{"compound": "I6 In1 Lu1", "space_group": "C2, No. 5", "system": "nanosheet, 1-layer", "method": "PBEsol+D3", "formation enthalpy [eV per atom]": -1.3}
{"compound": "Sn1 Ti1 Zr1", "space_group": "P-62m, No. 189", "method": "PET-MAD-S 1.6 (machine-learned potential)", "formation enthalpy [eV per atom]": -0.5}
{"compound": "B2 C1 Ca3 La6 Sn3", "space_group": "C2/m, No. 12", "method": "PBEsol", "formation enthalpy [eV per atom]": -0.4}
{"compound": "Cu1 O6 Y3", "space_group": "P-1, No. 2", "method": "HSE06", "formation enthalpy [eV per atom]": -2.9}
{"compound": "O8 W2 Zr1", "space_group": "P-3m1, No. 164", "system": "nanosheet, 1-layer", "method": "rVV10", "formation enthalpy [eV per atom]": -2.5}
{"compound": "Hf2 Te3", "space_group": "R-3, No. 148", "method": "PET-OMAD-S (machine-learned potential)", "formation enthalpy [eV per atom]": -0.8}
{"compound": "CaMgGa3", "space_group": "I-4m2", "method": "MACE-MPA-0 (machine-learned potential)", "formation enthalpy [eV per atom]": -0.4}
{"compound": "Al1 Ge4 Hf2", "space_group": "P-4m2, No. 115", "method": "PET-OMat-S (machine-learned potential)", "formation enthalpy [eV per atom]": -0.3}
{"compound": "C1 Ge2 Si7", "space_group": "R3m, No. 160", "method": "SCAN+rVV10", "remark": "doubtful: it includes the strain energy of another functional's geometry", "formation enthalpy [eV per atom]": 0.2}
{"compound": "Mg6 Sr2 Zn3", "space_group": "P-62m, No. 189", "method": "HSE06", "remark": "doubtful: it includes the strain energy of another functional's geometry", "formation enthalpy [eV per atom]": -0.1}
{"compound": "Ag1 Se1 Y2", "space_group": "Cmcm, No. 63", "method": "PET-OMat-S (machine-learned potential)", "formation enthalpy [eV per atom]": -1.1}
{"compound": "Co1 Pt1 Zr2", "space_group": "Pmc2₁, No. 26", "method": "MACE-MPA-0 (machine-learned potential)", "formation enthalpy [eV per atom]": -0.7}
{"compound": "Hf1 In2", "space_group": "Cmmm, No. 65", "method": "HSE06", "remark": "doubtful: it includes the strain energy of another functional's geometry", "formation enthalpy [eV per atom]": -0.2}
{"compound": "Ba4CaTe5", "space_group": "R-3m", "method": "PET-OMat-S (machine-learned potential)", "formation enthalpy [eV per atom]": -1.8}
{"compound": "Co1 Cu4 Pt2", "space_group": "Immm, No. 71", "method": "MACE-MPA-0 (machine-learned potential)", "formation enthalpy [eV per atom]": 0.0}
{"compound": "Nb2Sn2Te3S3Se2", "space_group": "Cm", "method": "r²SCAN+rVV10", "formation enthalpy [eV per atom]": -0.6}
{"compound": "Ag3 Au2", "space_group": "Fdd2, No. 43", "method": "PET-OMAD-S (machine-learned potential)", "formation enthalpy [eV per atom]": 0.0}
{"compound": "Nb2Ni3Al", "space_group": "P63/mmc", "method": "LDA", "remark": "doubtful: it includes the strain energy of another functional's geometry", "formation enthalpy [eV per atom]": -0.4}
{"compound": "Ag5 Al3", "space_group": "C2/m, No. 12", "method": "PET-OMat-S (machine-learned potential)", "formation enthalpy [eV per atom]": -0.1}
{"compound": "Hf1 Pt4 S2 Se8", "space_group": "Cm, No. 8", "method": "HSE06+D3(BJ)", "remark": "doubtful: it includes the strain energy of another functional's geometry", "formation enthalpy [eV per atom]": -0.6}
{"compound": "Al2 La3 Sn2 Tl2", "space_group": "Cm, No. 8", "method": "optB88-vdW", "remark": "doubtful: it includes the strain energy of another functional's geometry", "formation enthalpy [eV per atom]": -0.5}
{"compound": "Cu1 Ni1 Si1 Sr1", "space_group": "R3m, No. 160", "method": "optPBE-vdW", "remark": "doubtful: it includes the strain energy of another functional's geometry", "formation enthalpy [eV per atom]": -0.4}
{"compound": "Lu1 Si4 Y3", "space_group": "Cm, No. 8", "method": "PBEsol", "formation enthalpy [eV per atom]": -0.9}
{"compound": "Al1 N1 Si1 Ti1", "space_group": "P6₃mc, No. 186", "method": "PBEsol", "formation enthalpy [eV per atom]": -0.5}